Simulation summary

* Ga3InMg12 (space group P4/mmm): DFT (r2SCAN) minimum magnesium–gallium bond distance d_min 3.04 Å, nearest-neighbour spacing d(Mg–Mg) 3.05 Å, minimum magnesium–indium bond distance d_min 3.08 Å
* AlFeMnNb (space group F-43m): DFT (r2SCAN) minimum manganese–aluminum bond distance d_min 2.66 Å, minimum niobium–iron bond distance d_min 2.66 Å, minimum niobium–manganese bond distance d_min 2.66 Å